DFT results

MoO2F2···CH3OH precursor complex on the gas-phase protolysis pathway to MoO2(CH3O)F + HF, singlet by ωB97X-D3(BJ) → Mo-F distance (bond that the reaction breaks) 1.89 Å, Mo-F Mayer bond order (bond that the reaction breaks) 0.73, H-O distance (bond that the reaction breaks) 0.97 Å, H-O Mayer bond order (bond that the reaction breaks) 0.94, Mo-O distance (bond that the reaction forms) 2.26 Å, Mo-O Mayer bond order (bond that the reaction forms) 0.31